Relaxed structures from a DFT study of the aqueous equilibrium [Ir(H2O)6]³⁺ + C5H7O2⁻ ⇌ [Ir(C5H7O2)(H2O)4]²⁺ + 2 H2O; ligand, in any protonation state: acetylacetonate

They can include metastable forms and fragments. Learned potentials proposed many of the starting structures.

A dissolved species (5 C, 15 H, 1 Ir and 6 O atoms, charge +2, singlet), relaxed in B3LYP-D4 in a continuum of water:
27
pbc="F F F"
Ir 1.134 -0.593 -0.332
C -0.638 3.054 0.972
C -0.527 1.631 0.513
O 0.683 1.244 0.286
C -1.678 0.841 0.363
C -1.753 -0.497 -0.055
C -3.082 -1.186 -0.152
O -0.75 -1.239 -0.38
H -0.199 3.718 0.209
H -1.679 3.344 1.155
H -0.05 3.186 1.895
H -2.624 1.324 0.599
H -3.084 -2.066 0.511
H -3.908 -0.519 0.123
H -3.229 -1.551 -1.181
O 3.145 0.016 -0.356
O 1.303 -1.238 1.621
O 1.728 -2.493 -1.01
O 0.962 -0.004 -2.304
H 3.288 0.876 0.08
H 3.755 -0.606 0.08
H 0.504 -1.705 1.931
H 1.442 -0.505 2.249
H 2.084 -3.059 -0.301
H 0.995 -2.999 -1.406
H 1.815 0.265 -2.693
H 0.366 0.76 -2.419

A dissolved species (5 C, 15 H, 1 Ir and 6 O atoms, charge +2, singlet), relaxed in B3LYP-D4 in a continuum of water:
27
pbc="F F F"
Ir 0.829 -0.577 -0.748
C -0.13 3.143 1.096
C -0.233 1.697 0.709
O 0.717 1.29 -0.061
C -1.299 0.912 1.177
C -1.547 -0.444 0.913
C -2.741 -1.126 1.513
O -0.82 -1.21 0.173
H 0.831 3.315 1.608
H -0.13 3.764 0.185
H -0.955 3.45 1.749
H -2.017 1.415 1.822
H -3.345 -0.436 2.114
H -3.359 -1.555 0.709
H -2.4 -1.963 2.145
O 2.603 -0.029 -1.732
O 1.934 -1.093 0.918
O -0.33 -0.017 -2.362
O 1.024 -2.501 -1.566
H 2.529 -0.052 -2.703
H 2.898 0.874 -1.513
H 1.453 -1.694 1.518
H 2.772 -1.542 0.705
H -0.113 -0.495 -3.183
H -0.252 0.932 -2.572
H 1.814 -2.976 -1.25
H 0.268 -3.081 -1.36

A dissolved species (5 C, 15 H, 1 Ir and 6 O atoms, charge +2, singlet), relaxed in B3LYP-D4 in a continuum of water:
27
pbc="F F F"
Ir 1.054 -0.643 0.168
C -3.132 -0.625 0.959
C -1.797 -0.179 0.441
O -0.83 -0.986 0.716
C -1.679 1.024 -0.273
C -0.515 1.591 -0.815
C -0.58 2.896 -1.552
O 0.67 1.087 -0.741
H -3.93 0.078 0.689
H -3.367 -1.623 0.554
H -3.082 -0.72 2.056
H -2.6 1.585 -0.422
H -1.602 3.289 -1.597
H -0.193 2.756 -2.574
H 0.075 3.628 -1.053
O 1.345 0.372 1.942
O 0.688 -1.615 -1.617
O 1.572 -2.435 1.134
O 3.059 -0.394 -0.41
H 2.025 -0.032 2.512
H 1.474 -2.067 -1.975
H 3.236 0.482 -0.799
H 0.805 -2.89 1.528
H -0.004 -2.298 -1.543
H 1.99 -3.086 0.543
H 1.623 1.297 1.807
H 3.694 -0.492 0.322

A dissolved species (5 C, 15 H, 1 Ir and 6 O atoms, charge +2, singlet), relaxed in B3LYP-D4 in a continuum of water:
27
pbc="F F F"
Ir 0.521 0.922 -0.625
C 1.367 -2.291 2.042
C 0.589 -1.38 1.14
O 1.292 -0.439 0.609
C -0.783 -1.592 0.931
C -1.655 -0.847 0.122
C -3.102 -1.227 0.016
O -1.33 0.187 -0.576
H 2.177 -2.768 1.467
H 0.731 -3.066 2.487
H 1.839 -1.697 2.841
H -1.223 -2.438 1.457
H -3.727 -0.377 0.334
H -3.346 -1.435 -1.039
H -3.339 -2.106 0.627
O 2.456 1.727 -0.767
O 0.07 2.087 1.02
O -0.2 2.365 -1.969
O 0.936 -0.333 -2.211
H 2.99 1.586 0.036
H 2.479 2.686 -0.936
H -0.847 2.42 1.012
H 0.64 2.872 1.109
H -1.174 2.382 -2.02
H 0.068 3.277 -1.754
H 1.882 -0.561 -2.279
H 0.691 0.048 -3.075

A dissolved species (5 C, 15 H, 1 Ir and 6 O atoms, charge +2, singlet), relaxed in B3LYP-D4 in a continuum of water:
27
pbc="F F F"
Ir 1.118 -0.676 0.168
C -3.065 -0.606 0.973
C -1.727 -0.176 0.45
O -0.768 -0.995 0.72
C -1.597 1.027 -0.262
C -0.427 1.579 -0.808
C -0.477 2.886 -1.543
O 0.75 1.056 -0.743
H -3.854 0.109 0.711
H -3.315 -1.599 0.566
H -3.009 -0.707 2.069
H -2.51 1.601 -0.405
H -1.492 3.302 -1.567
H -0.116 2.737 -2.574
H 0.205 3.603 -1.058
O 1.489 0.334 1.93
O 0.794 -1.66 -1.618
O 1.61 -2.467 1.149
O 3.136 -0.46 -0.383
H 1.428 1.302 1.827
H 1.078 -2.593 -1.593
H 3.262 0.176 -1.111
H 0.838 -3.032 1.334
H -0.147 -1.675 -1.873
H 2.24 -3.027 0.659
H 0.858 0.101 2.636
H 3.699 -0.14 0.345

A dissolved species (5 C, 15 H, 1 Ir and 6 O atoms, charge +2, singlet), relaxed in B3LYP-D4 in a continuum of water:
27
pbc="F F F"
Ir 1.069 -0.65 0.167
C -3.12 -0.632 0.948
C -1.783 -0.185 0.435
O -0.817 -0.995 0.706
C -1.663 1.022 -0.272
C -0.497 1.59 -0.81
C -0.558 2.9 -1.539
O 0.687 1.082 -0.74
H -3.915 0.077 0.689
H -3.359 -1.623 0.53
H -3.068 -0.744 2.043
H -2.582 1.586 -0.418
H -1.58 3.295 -1.582
H -0.171 2.766 -2.562
H 0.097 3.628 -1.034
O 1.351 0.369 1.94
O 0.735 -1.622 -1.624
O 1.581 -2.439 1.139
O 3.082 -0.403 -0.383
H 1.985 -0.066 2.54
H 1.286 -2.419 -1.737
H 3.224 0.367 -0.963
H 0.806 -2.909 1.498
H -0.188 -1.92 -1.726
H 2.037 -3.081 0.566
H 1.686 1.275 1.807
H 3.675 -0.27 0.379

A dissolved species with 12 outer waters (5 C, 39 H, 1 Ir and 18 O atoms, charge +2, singlet), relaxed in B3LYP-D4 in a continuum of water:
63
pbc="F F F"
Ir -0.543 0.714 0.179
C -4.772 0.097 0.163
C -3.446 0.75 -0.1
O -2.444 0.135 0.416
C -3.379 1.931 -0.86
C -2.236 2.673 -1.189
C -2.358 3.941 -1.982
O -1.026 2.369 -0.859
H -5.605 0.676 -0.255
H -4.77 -0.912 -0.281
H -4.914 -0.025 1.248
H -4.327 2.324 -1.223
H -3.396 4.15 -2.265
H -1.736 3.865 -2.889
H -1.964 4.78 -1.386
O -0.697 1.831 1.914
O -0.48 -0.314 -1.609
O -0.008 -0.988 1.26
O 1.49 1.196 -0.011
H -0.046 2.599 1.915
H 0.429 -0.655 -1.809
H 1.605 2.121 -0.354
H -0.656 -1.741 1.126
H -1.13 -1.074 -1.66
H 0.886 -1.38 0.998
H -0.437 1.288 2.705
H 1.941 1.178 0.899
O -1.533 -3.091 0.749
H -1.917 -2.861 -0.136
H -2.279 -3.321 1.322
O 0.824 -4.557 0.65
H 0.839 -5.13 -0.132
H -0.071 -4.144 0.653
O 4.229 -0.973 2.023
H 3.575 -1.513 1.524
H 4.937 -0.762 1.373
O 1.305 3.757 -0.802
H 0.385 3.516 -1.05
H 1.701 4.199 -1.568
O 2.154 -0.812 -1.788
H 2.708 -0.694 -2.574
H 2.219 0.02 -1.268
O 2.211 -2.209 0.57
H 1.83 -3.123 0.54
H 2.314 -1.916 -0.362
O 1.164 3.726 1.986
H 1.303 3.935 1.038
H 1.891 3.114 2.204
O 2.611 1.17 2.345
H 3.273 0.429 2.28
H 1.926 0.842 2.965
O 0.348 0.158 3.714
H 0.185 -0.556 3.059
H 0.036 -0.163 4.573
O -2.059 -4.065 -3.698
H -1.617 -4.879 -3.406
H -1.519 -3.748 -4.44
O -2.287 -2.251 -1.702
H -3.179 -1.874 -1.764
H -2.21 -2.908 -2.443
O 6.261 -0.321 0.22
H 6.056 0.48 -0.289
H 6.403 -1.004 -0.454
